First-principles data

formula, space group, theory, result
Cs2Pd2CrS4, "Cmcm, no. 63", DFT-PBE, net magnetic moment 0.00 μB per atom
monazite-type CaSO4, -, DD-r2SCANH, excess of the least direct gap over the band gap by DD-r2SCANH 0.00 eV
Li2ZrS3, "C2/c, no. 15", hybrid DFT (HSE06), calculated band gap 1.99 eV
SrNi5Si3, "Cmcm, no. 63", DFT (r2SCAN), density 6.12 g/cm³; energy above competing phases -44 meV/atom; cohesive energy 4.93 eV/atom; states at Fermi level 0.44 per eV per atom
CsYS2, "P6_3/mmc, no. 194", r2SCAN+rVV10, density 4.15 g/cm³; energy above competing phases -112 meV/atom; cohesive energy 5.00 eV/atom
Mg2TiB4O, "R-3m, no. 166", DFT-PBE, shear modulus 141 GPa; Young's modulus 333 GPa
NbCoBe4, "P6/mmm, no. 191", DFT (r2SCAN), formation energy -0.16 eV per atom
TiVCP, "P-3m1, no. 164", DFT (r2SCAN), volume 11.8 Å³ per atom